According to r2SCAN, tetragonal Cu2LaGe2 in I4/mmm has a mean Bader charge on lanthanum atoms of 1.53 e, a mean Bader charge on copper atoms of -0.17 e and a mean Bader charge on germanium atoms of -0.60 e.
At the r²SCAN shifted to the HSE06 gap+SOC level, monoclinic InBiK2S4 in P2/m shows a n (λ = 589 nm, E nearly ⊥ ab) of 2.63, a refractive index for 589 nm light polarised parallel to the b-axis of 2.96 and a real part of the refractive index at 589 nm with the electric field 3° off the a axis of 2.97.
At the r2SCAN level, hexagonal SnGaBa in P-6m2 shows an unscreened Drude plasma energy of 3.86 eV, a minimum unscreened ħω_p over polarizations of 2.35 eV, an energy of the lowest-lying plasmon of 10.80 eV, an onset of interband transitions of 0.65 eV, a solar absorptance αs (opaque) of 55 % and a luminous transmittance T_lum for a 10 nm thin film of 29 %.
According to r2SCAN, orthorhombic SnGa5Mg6 in Cmmm has a L* value of 88, a color coordinate a* of 3, a CIE 1976 b* coordinate of -2 and a C*ab of 4.
At the r²SCAN+U+rVV10 level, triclinic Fe2BiSi2O9 in P1 shows a C24 of -6.7 GPa, a C25 of 1.4 GPa, a C26 of -4.0 GPa, a C34 of -3.3 GPa, a C35 of -0.5 GPa and a C36 of -0.9 GPa.
According to r2SCAN, cubic PdCaSi in P2_13 has a magnitude of the Pd quadrupole coupling constant of 127 MHz, a highest zero-field quadrupole resonance frequency of the Pd nuclei of 38.2 MHz, a Vzz at the Si nucleus of 3.03 ×10²¹ V/m² and an EFG asymmetry parameter η at the Si site of 0.00.
At the HSE06 level, rhombohedral PtCaH6 in R-3m shows a computed E_gap of 3.19 eV.
At the r2SCAN level, FeRh3Ir12 in P4/mmm shows a mean Bader charge on iron atoms of 0.90 e, a mean Bader charge on rhodium atoms of 0.17 e and a mean Bader charge on iridium atoms of -0.12 e.
At the r²SCAN+rVV10 level, Sn2SbSe in P4mm shows a mean Bader charge on tin atoms of 0.63 e, a mean Bader charge on antimony atoms of -0.39 e and a mean Bader charge on selenium atoms of -0.88 e.
At the r²SCAN+rVV10 level, triclinic C24H38N4NiO4P2S4 in P-1 shows a C45 of 7.4 GPa, a C46 of -5.8 GPa and a C56 of -2.1 GPa.
At the r2SCAN level, NbV3W2 in Cmmm shows an Im ε_inter at ħω = 0.5 eV of 60, an Im ε_inter at ħω = 0.75 eV of 23, an Im ε_inter at ħω = 1 eV of 19, an Im ε_inter at ħω = 1.25 eV of 22, an Im ε_inter at ħω = 1.5 eV of 21 and an Im ε_inter at ħω = 2 eV of 26.
At the r2SCAN level, tetragonal Ta3Si in P4_2/n shows a mean Bader charge on tantalum atoms of 0.53 e and a mean Bader charge on silicon atoms of -1.58 e.
At the r2SCAN level, Ta2Se3 in P21/m shows a C11 of 103 GPa, a C12 of 39.2 GPa, a C13 of 46.1 GPa, a C22 of 154 GPa, a C23 of 59.3 GPa and a C33 of 151 GPa.
At the HSE06 level, tetragonal Ti2Sc2O5Se2 in I4/mmm shows a computed lowest direct bandgap of 1.29 eV, a computed SOC-corrected band gap of 1.16 eV and a computed SOC-corrected minimum direct gap of 1.16 eV.
At the r2SCAN level, ThAgSn in P63/mmc shows a 5s-projected electron count per Sn site in the occupied bands of 1.3, an occupied Sn 5s band centre relative to EF of -7.86 eV, a 5p-projected electron count per Sn site in the occupied bands of 3.1 and an occupied Sn 5p band centre relative to EF of -2.49 eV.
According to r2SCAN, BaBiO(AsO4) in P-1 has a CBM effective mass of 0.94 m_e.
According to r²SCAN+U+rVV10, monoclinic Cu2TlK2Cl6 in C2/m has a mean Bader charge on potassium atoms of 0.88 e, a mean Bader charge on thallium atoms of 0.75 e, a mean Bader charge on copper atoms of 0.75 e and a mean Bader charge on chlorine atoms of -0.67 e.
According to r²SCAN+rVV10, tetragonal BiCdCs in P4/nmm has a R(450 nm) of 42 %, a R(550 nm) of 49 %, a R(633 nm) of 39 % and a R(650 nm) of 38 %.
According to r2SCAN, cubic Al7Sc in Fm-3m has a C11 of 144 GPa, a C12 of 62.1 GPa and a C44 of 44.0 GPa.
According to r²SCAN+rVV10, monoclinic CH4FMgNa3O7P2 in P2_1/m has an electron density-of-states effective mass of 0.53 m_e, an effective density of states at the conduction band edge at 300 K of 9.7e+18 cm⁻³, a gap to the next-higher conduction band of 1.94 eV, a hole effective mass mh* of 11 m_e, an effective hole mass for density of states calculations of 11 m_e and an effective density of states for holes at T = 300 K of 9.5e+20 cm⁻³.
According to r²SCAN+rVV10, monoclinic Cm4Po3S4 in C2/m has a cell volume per atom of 29.8 Å³/atom.
At the r²SCAN+rVV10 shifted to the HSE06 gap level, AcSeCl in Pnma shows a refractive index along the a axis at 589 nm of 2.45, a refractive index for 589 nm light polarised parallel to the b-axis of 2.47 and an index of refraction for c-polarized light (589 nm) of 2.39.
At the r2SCAN level, cubic GaKCs2F6 in Fm-3m shows a computed lowest direct bandgap of 7.36 eV.
At the r2SCAN level, LaAu11Zn in C2/m shows a real part of the dielectric function at 633 nm of -11 and an imaginary dielectric function ε2(633 nm) of 15.